First-principles data

the aqueous cleavage of the Si-N bond of Si(OH)2-NH in the ring Si(OH)2NH(SiH2NH) (a cluster model of silicon nitride) by HF, 3 further explicit waters, etchant at 1 mol/L, direct path with no adduct by LC-ωPBE-D3(BJ)/SMD//B3LYP-D4 (remark: this method missed its lab check; the change with temperature is unreliable; ωB97M-V's Si-N barriers are far below those from measured etch rates) -> log10 of the Eyring rate per bond in s⁻¹ (80 °C, 1 mol/L of etchant) 4.5
breaking of the Si-Ge bond in a cluster model of SiGe, SiH(GeH₃)(SiH₃)-GeH₃, on reaction with HF in the aqueous phase, associative pathway, 3 additional explicit waters, etchant concentration 1 mol/L by LC-ωPBE-D3(BJ)/SMD//B3LYP-D4 (remark: this method missed its lab check; the change with temperature is unreliable; ωB97M-V's barriers for Ge and SiGe are far above those from measured etch rates) -> log10 of the Eyring rate per bond in s⁻¹ (80 °C, 1 mol/L of etchant) -6.4
the aqueous cleavage of the Si-Si bond of Si(SiH3)F2-SiH3 (a cluster model of silicon) by HF with HCl, 3 further explicit waters, etchant at 1 mol/L, its parts already together, associative path by PBE0-D3(BJ)/SMD//B3LYP-D4 (remark: this method missed its lab check; the change with temperature is unreliable) -> log10 of the Eyring rate per bond in s⁻¹ (80 °C, 1 mol/L of preassociated etchant) -5.1
F⁻-mediated splitting of Si(OH)₃-OSiH₃ (SiO₂ model cluster) at its Si–O bond under aqueous conditions, 1 further explicit water, etchant at 1 mol/L, associative path by DLPNO-CCSD(T)/CBS//B3LYP-D4 plus ωB97M-V/SMD solvation (remark: this method missed its lab check; the change with temperature is unreliable; with so few waters the separated reactants lie too high, so the etchant seems too reactive) -> log10 of the Eyring rate per bond in s⁻¹ (80 °C, 1 mol/L of etchant) 6.9